Relaxed structures from a DFT study of an N vacancy near the interface of Si3N4 on the polar faces of Al0.25Ga0.75N

They can include metastable forms and reference structures, such as a clean host or a free molecule. Learned potentials proposed many of the starting structures, and made any amorphous part.

A reaction's end (Al20Ga55H23N145Si50, charge +1), relaxed in HSE06:
293
Lattice="11.4786 0 0 -0.4415 11.4701 0 -0.3003 -0.2072 23.7841" pbc="T T T"
H 7.302 10.302 0.014
N 10.207 1.194 0.477
N 0.051 6.621 0.541
N 9.181 4.402 0.68
N 7.003 1.973 0.801
N 3.85 2.709 0.826
N 0.764 3.511 0.84
N 6.104 5.021 0.762
N 2.131 8.892 0.848
N 10.57 9.672 0.83
N 4.327 11.065 0.763
N 8.313 7.365 0.923
N 5.251 8.033 0.916
N 1.646 0.408 0.954
N 3.108 5.797 0.965
N 7.479 10.411 1.001
Ga 8.751 2.493 1.248
Ga 10.148 7.85 1.337
Al 9.257 10.959 1.32
Ga 6.553 0.267 1.426
Ga 3.374 0.885 1.425
Al 0.415 1.669 1.36
Ga 5.7 3.185 1.397
Ga 10.961 4.86 1.397
Ga 7.844 5.566 1.448
Ga 1.797 7.042 1.38
Al 0.845 10.181 1.423
Ga 2.591 4.084 1.458
Al 4.771 6.259 1.456
Ga 6.994 8.623 1.546
Ga 3.908 9.321 1.493
N 9.225 10.927 3.239
N 0.356 1.745 3.274
N 8.792 2.507 3.257
N 10.962 4.836 3.311
N 10.099 7.831 3.298
N 0.857 10.067 3.331
N 6.527 0.194 3.373
N 3.493 0.945 3.376
N 5.661 3.313 3.357
N 2.573 4.043 3.405
N 7.825 5.538 3.372
N 4.824 6.319 3.378
N 1.729 7.103 3.375
N 3.894 9.312 3.42
N 6.946 8.604 3.455
Ga 1.685 0.437 3.912
Ga 10.096 1.231 3.941
Ga 6.996 2.003 3.924
Al 3.036 5.819 3.918
Ga 10.543 9.637 3.932
Ga 3.901 2.744 3.983
Ga 0.8 3.51 3.964
Ga 9.201 4.277 3.953
Al 6.086 5.046 3.976
Ga -0.038 6.598 3.994
Ga 8.327 7.332 3.981
Al 5.211 8.07 4.014
Al 2.134 8.844 3.996
Ga 7.451 10.424 3.972
Ga 4.342 11.134 4.03
N 2.981 5.832 5.849
N 1.68 0.449 5.89
N 10.085 1.214 5.896
N 6.976 1.945 5.899
N 3.879 2.738 5.927
N 0.76 3.533 5.922
N 9.239 4.289 5.908
N 6.094 5.031 5.864
N -0.048 6.548 5.947
N 8.321 7.348 5.922
N 5.178 8.119 5.897
N 2.147 8.841 5.901
N 10.522 9.638 5.887
N 7.41 10.441 5.928
N 4.354 11.119 5.983
Al 6.532 0.201 6.524
Ga 8.748 2.484 6.505
Ga 5.653 3.242 6.522
Ga 2.554 4.039 6.515
Al 10.97 4.791 6.524
Ga 7.86 5.546 6.498
Ga 4.754 6.308 6.504
Al 1.703 7.083 6.49
Ga 10.097 7.862 6.535
Ga 6.961 8.631 6.505
Al 3.876 9.355 6.516
Ga 0.816 10.137 6.545
Ga 9.199 10.904 6.541
Ga 3.437 0.952 6.556
Ga 0.372 1.726 6.553
N 6.513 0.202 8.433
N 10.97 4.782 8.427
N 7.803 5.539 8.444
N 1.692 7.086 8.388
N 3.89 9.318 8.409
N 3.397 0.986 8.523
N 0.394 1.689 8.531
N 8.736 2.484 8.451
N 5.605 3.263 8.482
N 2.585 3.995 8.481
N 4.792 6.3 8.468
N 10.076 7.898 8.487
N 6.919 8.609 8.46
N 0.816 10.181 8.527
N 9.192 10.899 8.499
Ga 9.18 4.287 9.014
Al 6.068 5.013 9.023
Ga -0.07 6.594 9.034
Ga 8.289 7.345 9.018
Al 5.183 8.074 9.009
Ga 10.067 1.222 9.103
Ga 6.958 1.986 9.079
Al 3.87 2.743 9.092
Ga 0.82 3.503 9.127
Ga 2.985 5.801 9.083
Ga 2.122 8.848 9.106
Ga 7.404 10.4 9.069
Ga 4.283 11.121 9.052
Al 1.692 0.443 9.167
Ga 10.534 9.678 9.193
N 9.17 4.284 10.948
N 6.07 4.975 10.917
N 5.151 8.066 10.901
N 3.865 2.749 10.996
N 2.91 5.832 11.036
N -0.074 6.641 10.973
N 8.3 7.357 10.953
N 7.403 10.398 11.04
N 4.232 11.032 10.997
N 1.657 0.443 11.1
N 10.041 1.276 11.051
N 7.011 1.965 11.056
N 0.783 3.489 11.132
N 2.128 8.801 11.082
N 10.521 9.732 11.239
Ga 10.936 4.853 11.527
Ga 7.807 5.555 11.5
Ga 4.731 6.247 11.531
Ga 6.912 8.594 11.501
Ga 6.433 0.153 11.572
Al 8.758 2.552 11.576
Ga 5.632 3.203 11.613
Ga 10.055 7.895 11.63
Al 3.874 9.255 11.585
Ga 3.45 0.955 11.697
Al 0.321 1.7 11.651
Al 1.622 7.069 11.682
Ga 9.103 11.014 11.749
Ga 2.569 4.043 11.779
Ga 0.906 10.117 11.877
H 0.194 1.506 13.23
H 3.74 1.109 13.288
N 6.08 -0.01 13.406
N 8.929 2.917 13.392
N 7.973 5.663 13.446
N 4.952 6.07 13.43
N 6.867 8.242 13.4
N 10.74 5.211 13.462
N 1.304 7.183 13.552
N 9.843 7.783 13.597
N 3.973 8.674 13.551
N 5.552 3.11 13.711
N 2.925 4.245 13.656
N 9.021 -0.019 13.816
Si 8.227 7.296 13.778
N 1.508 9.849 13.845
H 6.522 3.361 13.924
H -0.066 4.55 13.889
Si 9.12 4.533 13.924
H 4.201 9.603 13.941
Si 5.372 7.586 14.009
Si 4.528 4.612 14.204
Si -0.277 6.832 14.16
H 0.415 2.669 14.302
Si 2.302 8.362 14.337
Si 5.57 1.321 14.428
H 9.306 10.956 14.371
Si 6.942 11.186 14.461
Si 8.83 1.702 14.577
N 0.526 3.412 15.003
N 7.24 1.36 15.131
Si 2.166 3.873 15.127
Si 0.89 10.661 15.146
N 1.495 0.87 15.37
H 7.939 7.619 15.495
N 9.189 4.357 15.599
N 3.379 2.721 15.704
N 5.583 7.624 15.721
N 6.59 10.141 15.743
N 10.694 10.666 15.668
N 4.652 0.439 15.761
N 10.071 1.853 15.786
N 4.723 4.808 15.931
N -0.302 6.796 15.91
Si 10.592 3.477 16.027
N 2.735 8.08 16.035
H 9.335 8.581 16.032
Si -0.107 0.856 16.177
Si 3.015 1.165 16.152
H 9.092 5.179 16.181
N 1.975 5.216 16.263
Si 6.903 8.553 16.253
Si 4.299 7.914 16.748
Si 4.557 3.315 16.829
N 1.408 10.199 16.793
Si 5.277 10.857 16.775
H 6.442 2.028 16.889
Si 10.136 7.761 16.916
Si 0.537 5.71 17.033
Si 3.472 5.362 17.052
Si -0.224 10.329 17.288
N 4.271 9.553 17.392
N 5.721 2.33 17.549
N 11.061 4.216 17.47
Si 2.525 9.211 17.49
H 6.873 6.093 17.653
N 2.639 1.364 17.8
N -0.087 0.436 17.927
N 9.456 6.56 17.931
N 4.048 6.689 17.944
N 7.143 8.735 17.944
N 6.884 0.095 18.004
N 10.668 8.985 18.025
N 3.545 3.992 18.06
H 2.161 0.609 18.261
N 0.649 6.708 18.462
Si 7.992 6.057 18.614
H 8.67 2.184 18.727
Si 7.437 10.349 18.7
Si 2.711 2.736 18.806
Si 10.072 3.901 18.916
Si 5.95 1.28 18.989
N 9.636 2.236 19.026
N 8.387 4.486 19.159
N 2.1 8.867 19.216
Si 10.38 0.727 19.323
Si 10.607 6.524 19.264
N 9.037 10.676 19.362
Si 6.529 8.119 19.552
Si 10.218 9.341 19.645
Si 4.294 6.275 19.669
N 5.022 -0.057 19.795
N 1.334 3.038 19.825
Si 1.637 7.263 19.81
N 10.949 4.978 19.943
N 3.852 2.301 19.985
N 5.452 4.919 20.015
N 2.6 5.86 20.14
N 7.538 6.875 20.082
N 4.922 7.931 20.092
N 6.688 9.745 20.129
N 6.448 2.511 20.183
N 9.943 7.784 20.216
Si 7.132 4.104 20.265
N 2.179 0.324 20.355
Si 1.153 4.658 20.48
Si 1.756 10.073 20.491
Si 3.815 0.739 20.649
Si 4.939 3.371 20.605
Si 4.822 9.75 20.636
N 0.026 9.896 20.676
Si 1.165 1.606 20.909
N 11.022 0.951 21.019
H -0.304 10.729 21.17
Si 8.719 7.373 21.334
N 0.739 7.34 21.419
H 0.229 8.225 21.411
N 3.193 9.89 21.526
Si 7.299 10.097 21.746
N 8.405 0.281 22
N 7.371 4.339 22.014
N 0.792 4.818 22.188
N 9.564 6.024 22.22
N 8.224 8.749 22.169
N 5.577 10.16 22.225
H 7.593 0.824 22.312
N 4.108 0.941 22.326
N 4.546 3.64 22.26
Si 9.832 1.261 22.394
N 1.7 2.298 22.396
N 10.127 3.034 22.391
H 5.485 6.141 22.392
Si -0.147 6.228 22.507
Si 8.974 4.402 22.692
Si 5.789 4.751 22.792
Si 4.098 10.83 22.802
Si 3.454 2.412 22.89
Si 0.39 3.34 22.902
H 1.897 8.669 23.613
H 10.224 9.447 23.592
H 7.958 7.312 23.698
H 4.98 7.869 23.681
